DFT results

When LaScInBiO6 (space group Pm) is calculated with optB86b-vdW, the m$_h$* (harmonic average over directions) is 2.241 m_0.